DFT results

1. In2O3 (Ia-3) doped with tin to 9.5×10²⁰ cm⁻³ (3.12% of the indium sites), r2SCAN cell dimensions of the dopant-free crystal, periodic neutral dopants on 6-coordinate sites with O ligands, local point group -3, spin-orbit effects excluded: LAK on r2SCAN geometries (remark: not checked against measurements; another form is close in energy, and other methods may prefer it) Fermi level position with respect to the conduction band edge (EF − Ec) 1.164 eV
2. selenium-doped P6₃mc GaN with 2.08% substitution on the nitrogen sublattice (9.2×10²⁰ dopant atoms/cm³), neutral dopants arranged periodically, fixed undoped r2SCAN cell, without spin-orbit interaction: TASK on r2SCAN geometries (remark: not checked against measurements) EF − EC (undoped host with the same number of electrons in jellium) 1.161 eV
3. SiC (polytype 3C, space group F-43m, dopant P, C-site dopant occupancy 3.7%, concentration 1.8×10²¹ cm⁻³), neutral dopants arranged periodically, fixed undoped r2SCAN cell, without spin-orbit interaction: r²SCAN (remark: not checked against measurements) Fermi level position with respect to the conduction band edge (EF − Ec) 0.692 eV
4. S-substituted GaN (P63mc, N-site dopant fraction 2.78%, dopant concentration 1.2×10²¹ cm⁻³), neutral dopants arranged periodically, fixed undoped r2SCAN cell, without spin-orbit interaction: r²SCAN (remark: not checked against measurements) Fermi level position with respect to the conduction band edge (EF − Ec) 1.316 eV
5. oxygen-doped P6₃mc GaN with 2.08% substitution on the nitrogen sublattice (9.2×10²⁰ dopant atoms/cm³), neutral dopants arranged periodically, fixed undoped r2SCAN cell, without spin-orbit interaction: TASK on r2SCAN geometries (remark: not checked against measurements) Fermi level position with respect to the conduction band edge (EF − Ec) 1.125 eV
6. SnO2 (P42/mnm) with Ta on 2.08% of the Sn sites (5.7×10²⁰ cm⁻³), periodic array of neutral dopants, at the undoped r2SCAN lattice, no spin-orbit coupling: LAK on r2SCAN geometries (remark: not checked against measurements) rigid-band Fermi level above the CBM of the pristine host at the same electron density 0.861 eV, DOS at the Fermi level in the rigid-band approximation (undoped host, same electron density) 1.2e+21 per eV per cm³
7. β-Ga2O3:Zr (C2/m) with [Zr] = 1.6×10²¹ cm⁻³ (4.17% of the Ga sites), ordered neutral dopants, site CN = 6 (O neighbors), undoped-host lattice (r2SCAN), site sym. m, w/o SOC: HSE06 on r2SCAN geometries (remark: not checked against measurements) Fermi level position with respect to the conduction band edge (EF − Ec) 1.385 eV
8. silicon-doped InAs (F-43m) with a dopant concentration of 2.8×10²⁰ atoms/cm³ (1.56% of the indium replaced), regular array of uncharged dopant atoms, r2SCAN+rVV10-optimized cell of the undoped host, spin-orbit effects omitted: LAK on r2SCAN geometries (remark: not checked against measurements) rigid-band Fermi level above the CBM of the pristine host at the same electron density 1.073 eV, DOS at the Fermi level in the rigid-band approximation (undoped host, same electron density) 1.8e+21 per eV per cm³